First-principles data

Formula	Symmetry	Method	Total spin magnetisation (μ₀M_spin) [T]
MnCu2Zn	Fm-3m	r2SCAN+SOC	0.90
IrFe₇	Im3̄m	r2SCAN+SOC	2.36
Al₅Mn₂Nb	I4/mmm	r2SCAN+SOC	0.48
Fe₂₁Nb₂B₆	Fm3̄m	r2SCAN+SOC	1.77
CoSrF₆	R3̄	r2SCAN+SOC	0.11
CrFe3	Cmmm	r2SCAN+SOC	1.73
Fe₁₄CrV	Cmmm	r2SCAN+SOC	1.90
EuSr₄Cl₁₀	I4/mmm	r2SCAN+SOC	0.20